{"formula": "Ti2TaMoC4", "sg": "P63/mmc", "xc": "DFT (r2SCAN)", "E_f [eV/atom]": -0.7}
{"formula": "rhombohedral MoO3 (molybdenum oxide)", "sg": "R3c", "lab value": "MoO3 (orthorhombic, Pnma): density = 4.6 g/cm³; MoO3 (rhombic, Pnma): cohesive energy = 5.5367 eV per atom (0 K)", "xc": "DFT (r2SCAN)", "ρ_calc [g/cm³]": 4.44, "decomposition energy (negative if stable) [meV atom⁻¹]": 14, "energy of cohesion [eV/atom]": 5.59}
{"formula": "triclinic Cs2Sb3As3Te", "sg": "P-1", "xc": "r2SCAN+rVV10", "ρ_calc [g/cm³]": 4.40, "decomposition energy (negative if stable) [meV atom⁻¹]": 111, "energy of cohesion [eV/atom]": 2.73}
{"formula": "orthorhombic SrPr2Sc2O7 (strontium praseodymium scandium oxide)", "sg": "Cmc21", "case": "against: Si", "xc": "G₀W₀@r2SCAN", "remark": "4f levels left out", "calculated fundamental band gap from G₀W₀ [eV]": 6.38}
{"formula": "cubic Bi4Co6O19 (bismuth cobalt oxide)", "sg": "I23", "xc": "DFT (r2SCAN)", "total magnetic moment per atom [μ_B/atom]": 0.3}
{"formula": "triclinic YAlBr6 (yttrium aluminum bromide)", "sg": "P-1", "xc": "hybrid DFT (HSE06)", "calculated band gap [eV]": 4.0}
{"formula": "orthorhombic CaBiN (calcium bismuth nitride)", "sg": "Pccm", "case": "point defect V(N)⁰", "xc": "r2SCAN+rVV10", "change in net magnetic moment per vacancy [μB]": 0.00}
{"formula": "tetragonal ZnCoS2 (zinc cobalt sulfide)", "sg": "I-42d", "xc": "r2SCAN+rVV10", "G [GPa]": 35, "Young modulus [GPa]": 91}